B<sub>6</sub>PoO<sub>12</sub> [R-3, #148]
functional: r2SCAN+rVV10
density: 3.93 g/cm³
energy above competing phases: 160 meV/atom
cohesive energy: 6.01 eV/atom

niobium digermanide [I4/mmm, #139]
functional: r²SCAN
density: 8.11 g/cm³
energy above competing phases: 85 meV/atom
cohesive energy: 4.97 eV/atom
states at Fermi level: 0.29 per eV per atom
lab value: NbGe2 (CrSi2 type, P6222): density 8.2 g/cm³ (x-ray density)

Ca<sub>2</sub>MgTe<sub>3</sub> [P6<sub>3</sub>/mmc, #194]
functional: r2SCAN+rVV10
density: 4.50 g/cm³
energy above competing phases: 38 meV/atom
cohesive energy: 3.88 eV/atom

Ti2AuN [Cmcm]
functional: revTPSS
density: 9.71 g/cm³
states at Fermi level: 0.38 per eV per atom